Computed values

We ran LDA on a (001) slab of Cl3FeK (Pnma, no. 62) (7.1-Å-thick slab) and found that its ionization potential (IP) is 4.13 eV. When a (11-20) slab of LiPt (P-6m2, no. 187) (6.9-Å-thick slab) is calculated with GGA-PBEsol (remark: doubtful), the DOS within ~0.2 eV of E_F is 0.500 states/eV per atom. When a (110) slab of C2NbTa (P4/mmm, no. 123) (6.7-Å-thick slab) is calculated with GGA-PBEsol, the avg. NN distance r_NN is 2.153 angstrom, the extent of the slab's atomic coordinates along the surface normal is 4.648 angstrom and the shortest interatomic distance d_min is 2.074 angstrom. When Sc2AlGaSiO8 (Cm) is calculated with GGA-PBEsol (remark: doubtful), the hole effective mass (harmonic mean over directions) is 2.251 m_e. We ran GGA-PBEsol on MnAu2 (I4/mmm) and found that its unit-cell edge length a is 3.341 angstrom, its c lattice constant is 8.597 angstrom, its crystal density is 15.54 g/cm3, its avg. NN distance r_NN is 2.738 angstrom and its shortest interatomic distance d_min is 2.738 angstrom. In the lab, MnAu2 (I4/mmm) shows a = 3.363 Å (body-centred tetragonal, powder, Debye-Scherrer X-ray diffraction) and a density of 15.33 g/cm³ (body-centred tetragonal, powder, Debye-Scherrer X-ray diffraction). We ran r2SCAN+D3(BJ) on a sheet of BiSbSeTe2 (R3m, no. 160) (layer count 3) (remark: doubtful) and found that its ionization potential (IP) is 4.80 eV. When a Sn-on-Ga substitution in AsGaInSb (Pmm2, no. 25) (substitution level 1/8) is calculated with GGA-PBEsol, the unit-cell edge length a is 4.364 angstrom, the lattice parameter b is 4.322 angstrom, the c lattice constant is 6.138 angstrom, the ⟨d_NN⟩ (dopant site, 4-fold coordination) is 2.761 angstrom and the relative change in volume per atom is 2.099 %. When GaInO3 (R-3, no. 148) is calculated with HSE06@PBE, the calculated E_gap is 3.37 eV. As measured, GaInO3 (β-Ga2O3 type, C2/m) has a band gap of 3.3 eV (approximate).